DFT results

- Na2HOBr (P2_1/m): r²SCAN+D3(BJ) volume 16.1 Å³/atom
- BSi2P (I-42d): PET-MAD-S 1.6 (machine-learned potential) volume 15.1 Å³/atom
- YCuSe2 (P3m1): PET-OMAD-S (machine-learned potential) volume 22.2 Å³/atom
- AgGaCl3Br (P1), +1% strain applied along the [100] axis: PET-OMAD-S (machine-learned potential) volume 29.8 Å³/atom
- Ba2CN2Cl2 (C2/m): HSE06 hybrid DFT volume 25.0 Å³/atom
- ordered In0.5Ga0.25Al0.25N (P-42m): GGA-PBEsol volume 13.0 Å³/atom
- KSePS (Cc): GGA-PBEsol volume 28.1 Å³/atom
- ordered In0.2Ga0.4Al0.4Sb (I-4m2): r2SCAN meta-GGA volume 30.3 Å³/atom